Ag2In2SeSTe2 in P1; mBJ; computed E$_g$^dir 1.077 eV
tetragonal CuIn$_2$AsSe$_2$ in I$\bar{4}$m2; HSE; computed E$_g$^dir 0.522 eV
27R-SiC, (0001) plane strained biaxially by +1.6%, remaining dimensions unchanged; HSE; computed E$_g$^dir 4.162 eV; vs experimental value: unstrained SiC (3C, F-43m): smallest direct gap = 6.0 eV (298 K)
orthorhombic SnGe$_2$Si$_5$ in Pmm2, biaxially strained by -2.4% in the (100) plane; r²SCAN (remark: doubtful: the gap is so narrow that the bands may be crossed or inverted); computed E$_g$^dir 0.073 eV
triclinic La$_4$Se$_5$S in P$\bar{1}$; HSE; computed E$_g$^dir 2.540 eV; m$_h$* (harmonic average over directions) 0.897 m0
orthorhombic Hf$_2$SnSiO$_8$ in Cmm2; DD-r²SCANH; computed E$_g$^dir 5.726 eV
monoclinic LuAlTa$_2$O$_8$ in P2/m, with the lattice vectors of ScAlTa$_2$O$_8$; HSE; computed E$_g$^dir 3.943 eV
monoclinic AsTe$_2$ in C2/m, with the lattice vectors of SbTe$_2$; HSE06+D3(BJ); computed E$_g$^dir 0.427 eV
tetragonal YScV$_2$O$_8$ in I$\bar{4}$; HSE; computed E$_g$^dir 4.143 eV
rhombohedral MgCd$_3$Te$_4$ in R3m; DD-RSH-CAM; computed E$_g$^dir 2.185 eV
KNaAu2Se2 in Amm2; GGA-PBEsol; computed E$_g$^dir 1.905 eV
monoclinic CaZn$_3$Se$_4$ in Pm; GGA-PBEsol; computed E$_g$^dir 1.247 eV